* TlPO4 (Cmcm): r2SCAN with spin-orbit coupling valence-band-edge spin splitting calculated with r²SCAN 0.000 meV, valence-band-edge Rashba constant calculated with r²SCAN 0.00 eV Å, CB-edge spin splitting Δc from r2SCAN 0.000 meV, Rashba coupling strength αR at the bottom of the conduction band in r2SCAN 0.00 eV Å, valley splitting energy at the top of the valence band with the r2SCAN meta-GGA 0.000 meV
* AgBiI4 (Imma): r2SCAN with spin-orbit coupling valence-band-edge spin splitting calculated with r²SCAN 0.000 meV, valence-band-edge Rashba constant calculated with r²SCAN 0.00 eV Å, CB-edge spin splitting Δc from r2SCAN 0.000 meV, Rashba coupling strength αR at the bottom of the conduction band in r2SCAN 0.00 eV Å, valley splitting energy at the top of the valence band with the r2SCAN meta-GGA 0.000 meV
* bismuth telluroiodide (P3m1, #156): r2SCAN with spin-orbit coupling valence-band-edge spin splitting calculated with r²SCAN 211 meV, valence-band-edge Rashba constant calculated with r²SCAN 2.19 eV Å, single-axis spin fraction at the valence band edge in r²SCAN 50 %, overall single-axis fraction of the VBM spin texture (r2SCAN) 50 %, CB-edge spin splitting Δc from r2SCAN 281 meV
* Zr2RuPtSb2 (R3m): r2SCAN with spin-orbit coupling valence-band-edge spin splitting calculated with r²SCAN 1 meV, CB-edge spin splitting Δc from r2SCAN 37 meV, Rashba coupling strength αR at the bottom of the conduction band in r2SCAN 0.22 eV Å, proportion of conduction band edge spin polarization along one axis, r2SCAN meta-GGA 82 %, r²SCAN-calculated overall uniaxial share of spin polarisation at the conduction band edge 42 %